{"formula": "rhombohedral Al2 Mg1 S2 Se2", "sg": "R-3m, #166", "case": "substitutional gold on the magnesium site, under -2.4% of biaxial strain in the (0001) plane (on the ordered crystal's own axes), 1 in 4", "xc": "r2SCAN+rVV10", "remark": "doubtful: it includes the strain energy of another functional's geometry", "substitution energy E_sub [eV]": 4.61}
{"formula": "cubic ordered Nb3Al0.5Ga0.5", "sg": "Pm-3, #200", "case": "substitutional lead on the gallium site, 1 in 4", "xc": "DFT-PBEsol", "substitution energy E_sub [eV]": 1.14}
{"formula": "tetragonal Br2 C1 O3 Pb2", "sg": "P4/mbm, #127", "case": "substitutional chlorine on the bromine site (13-fold site), 1 in 8", "xc": "MACE-MPA-0 (machine-learned potential)", "substitution energy E_sub [eV]": -0.33}
{"formula": "monoclinic C2 Hf5 N3", "sg": "C2/m, #12", "case": "substitutional sulfur on the carbon site, 1 in 6", "xc": "DFT-PBEsol", "substitution energy E_sub [eV]": 0.18}
{"formula": "orthorhombic Mo1 S4 Sn1", "sg": "Pmmn, #59", "case": "substitutional arsenic on the sulfur site (next to 2 Mo and 1 Sn), 1 in 16", "xc": "PBE+D3(BJ)", "substitution energy E_sub [eV]": 1.18}
{"formula": "tetragonal Ca1 Ge2 Pd2", "sg": "I4/mmm, #139", "case": "substitutional strontium on the calcium site, 1 in 5", "xc": "PET-OMAD-S (machine-learned potential)", "substitution energy E_sub [eV]": 0.08}
{"formula": "diamond-cubic Ge", "sg": "Fd-3m, #227", "case": "silicon substitutional, 1 in 32", "xc": "optB86b-vdW", "remark": "doubtful: it includes the strain energy of another functional's geometry", "substitution energy E_sub [eV]": 0.10}
{"formula": "monoclinic ordered H2Mg0.5Zn0.5O2", "sg": "C2/m, #12", "case": "substitutional copper on the magnesium site, 1 in 4", "xc": "PET-OMat-S+D3(BJ) (machine-learned potential)", "substitution energy E_sub [eV]": 5.37}
{"formula": "monoclinic Pb3 Se3 Sn1 Te1", "sg": "Cm, #8", "case": "substitutional bismuth on the tellurium site, 1 in 4", "xc": "DFT-PBE", "remark": "doubtful", "substitution energy E_sub [eV]": 1.13}
{"formula": "trigonal Cd4 Mg2 Se3 Te3", "sg": "P3m1, #156", "case": "substitutional gallium on the cadmium site (site 2 of 4), 1 in 12", "xc": "DFT-PBEsol", "substitution energy E_sub [eV]": 0.85}
{"formula": "Na2SO4-V", "case": "substitutional chlorine on the oxygen site, 1 in 16", "xc": "DFT-r2SCAN", "substitution energy E_sub [eV]": 3.03}
{"formula": "WMo2", "sg": "I4/mmm", "case": "Ta substituting for Mo, 1 in 18", "xc": "DFT-PBEsol", "substitution energy E_sub [eV]": -0.44}